First-principles data

Task: estimate the r2SCAN result for a (20-3)-oriented surface of monoclinic Y3Au4Al7 (C2/m).
Answer: surface energy per unit area 1.41 J/m2

Task: estimate the r2SCAN result for the (10-2) surface of Bi3Nb12ReO36 (P1) (remark: may be polar).
Answer: surface energy per unit area 0.78 J/m2

Task: estimate the r²SCAN+rVV10 result for the (012) surface of EuSbO4 (P21/c).
Answer: surface energy per unit area 1.37 J/m2

Task: estimate the r²SCAN+rVV10 result for the (100) surface of Cd8Te7Se (F-43m).
Answer: surface energy per unit area 0.45 J/m2

Q: What does r2SCAN give for a (331)-oriented surface of Heusler Rh2MnGe (Fm-3m)?
A: The surface energy per unit area is 1.70 J/m2.

Task: estimate the r²SCAN+rVV10 result for the (111) surface of LaGeBi (Cmcm).
Answer: surface energy per unit area 0.86 J/m2

Q: What does r2SCAN give for a (111)-oriented surface of orthorhombic SrNdNi2Ge4 (Amm2) (spin polarisation off)?
A: The surface energy per unit area is 1.08 J/m2.

Task: estimate the r2SCAN result for a (331)-oriented surface of cubic TiMoIr6 (Fm-3m).
Answer: surface energy per unit area 3.14 J/m2

Task: estimate the r²SCAN+rVV10 result for the (221) surface of NaAlSiO4 (P213) (remark: perhaps lowered by a distortion).
Answer: surface energy per unit area 1.51 J/m2

Task: estimate the r2SCAN result for a (100)-oriented surface of tetragonal TiCo4Be3 (P4/mmm) (spin polarisation off).
Answer: surface energy per unit area 2.92 J/m2

Task: estimate the r2SCAN result for a (112)-oriented surface of tetragonal ZrTi2Ga4 (I4/mmm).
Answer: surface energy per unit area 1.64 J/m2

Task: estimate the r2SCAN result for a (013)-oriented surface of orthorhombic W2MoMn3B4 (Amm2).
Answer: surface energy per unit area 3.04 J/m2

Q: What does r2SCAN give for a (11-21)-oriented surface of hexagonal ZnS (P63mc)?
A: The surface energy per unit area is 0.60 J/m2.

Task: estimate the r2SCAN result for a (102)-oriented surface of hexagonal Mg13Ag3 (P-6m2).
Answer: surface energy per unit area 0.79 J/m2

Q: What does r2SCAN give for a (0001)-oriented surface of trigonal Hf3TaAl2C2 (P3m1)?
A: The surface energy per unit area is 2.08 J/m2.

Task: estimate the r2SCAN result for a (10-14)-oriented surface of hexagonal MnNi3Ge2 (P63/mmc).
Answer: surface energy per unit area 1.33 J/m2

Task: estimate the r²SCAN+rVV10 result for a (001)-oriented surface of orthorhombic Co2Ir (Cmcm) (spin polarisation off).
Answer: surface energy per unit area 3.00 J/m2

Q: What does r2SCAN give for a (100)-oriented surface of cubic Sc2Ge2O7 (Fd-3m)?
A: The surface energy per unit area is 2.25 J/m2.

Q: What does r2SCAN give for the (11-23) surface of CaSc17B36 (R-3m)?
A: The surface energy per unit area is 2.65 J/m2.

Q: What does r²SCAN+rVV10 give for a (121)-oriented surface of orthorhombic Zr3PtC (Pnma)?
A: The surface energy per unit area is 2.38 J/m2.

Q: What does r2SCAN give for a (101)-oriented surface of tetragonal Co2MnGe (P4/mmm)?
A: The surface energy per unit area is 2.08 J/m2.

Q: What does r2SCAN give for a (331)-oriented surface of Y2Hf2O7 pyrochlore?
A: The surface energy per unit area is 1.31 J/m2.

Task: estimate the r2SCAN result for a (20-1)-oriented surface of double perovskite NaLaMgWO6 (C2/m).
Answer: surface energy per unit area 1.09 J/m2

Task: estimate the r²SCAN+rVV10 result for the (0001) surface of BiTe (P-3m1).
Answer: surface energy per unit area 0.15 J/m2

Q: What does r²SCAN+U give for a (111)-oriented surface of orthorhombic Sr2Cr2F10·H2O (Cmce)?
A: The surface energy per unit area is 0.63 J/m2.

Task: estimate the r2SCAN result for a (201)-oriented surface of monoclinic B4C (Cm) (remark: may be polar).
Answer: surface energy per unit area 3.62 J/m2

Q: What does r²SCAN+rVV10 give for a (011)-oriented surface of monoclinic Ta2VS6 (Cm)?
A: The surface energy per unit area is 0.72 J/m2.

Task: estimate the r2SCAN result for a (111)-oriented surface of orthorhombic DyNiGe2 (Cmcm) (spin polarisation off).
Answer: surface energy per unit area 1.23 J/m2

Q: What does r2SCAN give for a (110)-oriented surface of chalcopyrite CuAlSe2 (I-42d)?
A: The surface energy per unit area is 0.47 J/m2.

Task: estimate the r²SCAN+D4 result for a (0001)-oriented surface of hexagonal Hf3Se2 (P63/mmc).
Answer: surface energy per unit area 1.48 J/m2

Q: What does r2SCAN give for a (001)-oriented surface of tetragonal CdZn3Se4 (I-42m)?
A: The surface energy per unit area is 0.53 J/m2.

Q: What does vdW-DF3-opt2 give for a (001)-oriented surface of monoclinic ZrTiTe4 (P2/m)?
A: The surface energy per unit area is 0.23 J/m2.